1. LaYO3 (lanthanum yttrium oxide) (P-6m2, hexagonal), +1.6% biaxial strain in the (0001) plane: DFT-LDA calculated E_gap 1.67 eV